trigonal ZnMg2O3 [#164]
functional: HSE06
electron complexity factor (HSE06): 1
HSE06 electron effective mass along the lightest direction: 0.34 m_0
HSE06 conduction-band effective mass in the heavy-mass direction: 0.34 m_0
assured Fermi surface complexity factor for electrons from HSE06: 1
assured m*_DOS,e (HSE06): 0.33 m_0
smallest vertical energy difference, up to 5 eV, between the electron band and the next band near the conduction band edge in HSE06: 3.22 eV

rhombohedral AuLaO2 [#166]
functional: HSE06
electron complexity factor (HSE06): 4.1
HSE06 electron effective mass along the lightest direction: 0.34 m_0
HSE06 conduction-band effective mass in the heavy-mass direction: 0.89 m_0
minimum vertical separation between the two lowest conduction bands near the CBM (HSE06): 2.34 eV
assured Fermi surface complexity factor for electrons from HSE06: 4.1
assured m*_DOS,e (HSE06): 1.10 m_0

rhombohedral Zn2Mg5O7 [#166]
functional: HSE06
electron complexity factor (HSE06): 1.2
HSE06 electron effective mass along the lightest direction: 0.34 m_0
HSE06 conduction-band effective mass in the heavy-mass direction: 2.28 m_0
minimum vertical separation between the two lowest conduction bands near the CBM (HSE06): 1.61 eV
assured Fermi surface complexity factor for electrons from HSE06: 1.2
assured m*_DOS,e (HSE06): 0.54 m_0

zircon-type yttrium orthoarsenate [#141]
functional: HSE06
electron complexity factor (HSE06): 1
HSE06 electron effective mass along the lightest direction: 0.45 m_0
HSE06 conduction-band effective mass in the heavy-mass direction: 0.50 m_0
minimum vertical separation between the two lowest conduction bands near the CBM (HSE06): 1.95 eV
assured Fermi surface complexity factor for electrons from HSE06: 1
assured m*_DOS,e (HSE06): 0.47 m_0

K2NiF4-type AlNdCaO4 [#107]
functional: HSE06
remark: without spin-orbit coupling
electron complexity factor (HSE06): 1
HSE06 electron effective mass along the lightest direction: 0.49 m_0
HSE06 conduction-band effective mass in the heavy-mass direction: 0.78 m_0
minimum vertical separation between the two lowest conduction bands near the CBM (HSE06): 1.79 eV
assured Fermi surface complexity factor for electrons from HSE06: 1
assured m*_DOS,e (HSE06): 0.56 m_0